low-density amorphous InGaZnO4 (4.75 g/cm³), Ga atom (bonded to 4 O; 2.68 Å from the defect) at an O vacancy (charge 0; the missing O was bonded to 1 In and 2 Ga; nearest metals Ga at 1.5 Å, In at 1.9 Å, Ga at 2.7 Å, Zn at 3.2 Å and Zn at 3.3 Å) by LAK on r2SCAN geometries (remark: such values missed their lab check; a learned potential made the glass) => ⁷¹Ga quadrupole coupling constant (C_Q) 28.7 MHz